{"formula": "Ti4ZnN2", "sg": "Cmcm, #63", "case": "neutral Zn-site vacancy (VZn), 42-atom cell, chemical potentials of the pure elements", "xc": "SCAN+rVV10", "remark": "doubtful: it includes the strain energy of another functional's geometry", "E_f [eV]": 1.91}
{"formula": "Ag2ZnSiTe4", "sg": "I-42m, #121", "case": "neutral Te-site vacancy (VTe), 32-atom cell, chemical potentials of the pure elements", "xc": "LDA", "remark": "doubtful: it includes the strain energy of another functional's geometry", "E_f [eV]": 2.67}
{"formula": "HfMn4Al", "sg": "F-43m, #216", "case": "neutral Hf-site vacancy (VHf), 24-atom cell, chemical potentials of the pure elements", "xc": "PBEsol", "E_f [eV]": 4.66}
{"formula": "In4GaN5", "sg": "R3m", "case": "neutral N vacancy (site 3 of 5), 30-atom cell, from the pure elements", "xc": "r2SCAN", "E_f [eV]": 1.69}
{"formula": "La2Ni4GeSi3", "sg": "P-4m2, #115", "case": "neutral Si-site vacancy (VSi) (5-fold site), 30-atom cell, chemical potentials of the pure elements", "xc": "MACE-MPA-0 (machine-learned potential)", "E_f [eV]": 2.56}
{"formula": "PbC2N2S2", "sg": "C2/c, #15", "case": "neutral native N interstitial (N(i)), 28-atom cell, chemical potentials of the pure elements", "xc": "r2SCAN", "E_f [eV]": 2.11}
{"formula": "Mo5Ge3C", "sg": "P6_3/mcm, #193", "case": "neutral C-site vacancy (VC), 36-atom cell, chemical potentials of the pure elements", "xc": "TM", "remark": "doubtful: it includes the strain energy of another functional's geometry", "E_f [eV]": 0.66}
{"formula": "HfIrCu4", "sg": "F-43m, #216", "case": "neutral H interstitial (H(i)), 24-atom cell, chemical potentials of the pure elements", "xc": "PBEsol", "E_f [eV]": -0.10}